We ran HISS+SOC on a (010) slab of monoclinic SnZnAsSb (Cc) (4.3 Å film) and found that its electron affinity is 4.2 eV.

We ran r2SCAN+SOC on a (110) slab of cubic Zn2AgSc (Fm-3m) (13.5 Å film) and found that its N(E) within ~0.2 eV of EF is 0.365 states/eV per atom.

When orthorhombic InMn7Ti (Imm2) is calculated with MACE-MPA-0 (machine-learned potential) (remark: doubtful: it relaxed to a cell whose proportions differ from the given one's by over 8%), the incompressibility is 128 GPa.

We ran vdW-DF-cx on the neutral point defect Cu_i in tetragonal La3Si2N3O4 (I-4m2) (60-atom cell) and found that its theoretical largest gap near EF is 1.020 eV and its theoretical E_LUMO − E_HOMO is 0.000 eV.